Simulation summary

Sc3Si5/GaP(001) contact; DFT (r2SCAN); areal energy density of the interface: 0.101 J m⁻²
Er3Si5 on ZnS(110); DFT (r2SCAN); areal energy density of the interface: 0.0826 J m⁻²
LaSi2/BP(001) contact; DFT (r2SCAN); areal energy density of the interface: 0.188 J m⁻²
La5Si3/Si(111) contact; DFT (r2SCAN); areal energy density of the interface: 0.145 J m⁻²
WSi2/BeTe(110) contact; DFT (r2SCAN); areal energy density of the interface: 2.19 J m⁻²
Li/Ge(110) contact; DFT (r2SCAN); areal energy density of the interface: -1.75 J m⁻²
NiSi/CdSe(0001) contact; DFT (r2SCAN); areal energy density of the interface: 1.42 J m⁻²
TiGe2/Si(111) contact; DFT (r2SCAN); areal energy density of the interface: 0.942 J m⁻²
Mg/BP(110) contact; DFT (r2SCAN); areal energy density of the interface: 0.963 J m⁻²
interphase boundary between Ag and Rh; DFT (r2SCAN); excess energy per unit interface area: 0.831 J m⁻²; separation work per unit interface area: 2.35 J m⁻²
TiN/InGaP2(001) contact; DFT (r2SCAN); areal energy density of the interface: 1.56 J m⁻²
Lu/CdSe(0001) contact; DFT (r2SCAN); areal energy density of the interface: -2.78 J m⁻²